Calculated properties

When Y8Ge5Te (space group I-4) is calculated with r²SCAN, the saturation magnetisation μ_0M_s is 0.065 T and the Fermi-level spin polarization is 71 %.
We ran r2SCAN+rVV10 on Ce4SbTe3 (space group I4/mmm) and found that its saturation magnetisation μ_0M_s is 0.21 T and its Fermi-level spin polarization is 50 %.